First-principles data

AlSc$_3$O$_6$ in Cm, #8 by GGA-PBE → mean distance from the Al site to its 6 nearest neighbours 2.024 Å
Sc$_5$AlN$_6$ in P2/m, #10 by GGA-PBEsol → mean distance from the Al site to its 6 nearest neighbours 2.149 Å
YAl$_3$N$_4$ in C2/m, #12 by GGA-PBEsol → mean distance from the Al site to its 6 nearest neighbours 2.110 Å
YAl$_2$N$_3$ in C2/c, #15 by r²SCAN → mean distance from the Al site to its 6 nearest neighbours 2.180 Å